Simulation summary

bare C54-TiSi2(001), reaction Hf(NMe2)4 → C8H23HfN4* + H* (by C-H scission; Hf(NMe2)4 = tetrakis(dimethylamido)hafnium), 1.57 nm² cell | r²SCAN+rVV10 (remark: the slab has a lower form) | zero-point correction to the activation energy measured from the separated reactants -0.06 eV
methylated amorphous SiO2 (a model of SiOCH), with 2.8 Si-CH3 and 1.4 OH per nm², carrying the product of O-H* + Ru(acac)2(CO)2 → O-Ru(acac)(CO)2* + Hacac, reaction Ru(acac)(CO)2* + H2 → RuH(CO)2* + Hacac, simulation cell cross-section 1.45 nm² | r²SCAN+rVV10 (remark: one patch of a glass that a learned potential made; the slab may have a lower form) | zero-point correction to the activation energy measured from the separated reactants 0.11 eV
a-Si3N4 (F: 4.3 nm⁻², NH: 4.3 nm⁻²), reaction N-H* + RuCp2 → N-Ru(C5H5)* + CpH (RuCp2 = bis(cyclopentadienyl)ruthenium), simulation cell cross-section 1.16 nm² | r²SCAN+rVV10 (remark: one patch of a glass that a learned potential made; the slab has a lower form) | zero-point correction to the activation energy measured from the separated reactants -0.13 eV